DFT results

With r²SCAN+rVV10, we obtain for Cu3ReCl2F6 (space group C2/m) a formation energy of -1.59 eV/atom.

With r²SCAN+rVV10, we obtain for K2BaNp2S7 (space group I4/mmm) a formation energy of -1.66 eV/atom.

With r²SCAN+rVV10, we obtain for Rb3InBr4 (space group I4/mmm) a formation energy of -1.65 eV/atom.

Calculations on Tl2RuCl4F2 (space group C2/m) with r²SCAN+rVV10 yield a formation energy of -1.40 eV/atom.

Calculations on K3AgNp2Se6 (space group C2/m) with r²SCAN+rVV10 yield a formation energy of -1.43 eV/atom.

With r2SCAN meta-GGA, we obtain for Y3GeC (space group Pnma) a formation energy of -0.70 eV/atom.

With r2SCAN meta-GGA, we obtain for InAlF4 (space group I4/mcm) a formation energy of -3.17 eV/atom.

With r²SCAN+rVV10, we obtain for C18H13Br3N2O (space group P-1) a formation energy of -0.02 eV/atom.

With r²SCAN+rVV10, we obtain for Rb8O3I2 (space group C2/m) a formation energy of -1.28 eV/atom.

With r2SCAN meta-GGA, we obtain for Ta5Nb6Au (space group Immm) a formation energy of -0.03 eV/atom.

Calculations on Mg6In3Al (space group P-3m1) with r2SCAN meta-GGA yield a formation energy of -0.02 eV/atom.

Calculations on Ta5Nb2Co6 (space group R-3m) with r2SCAN meta-GGA yield a formation energy of -0.13 eV/atom.